Computed values

tetragonal Mg₃(SO₄)₂(SeO₄) (I4₁/amd) / HSEsol / magnetic moment: 0.0 Bohr magnetons per atom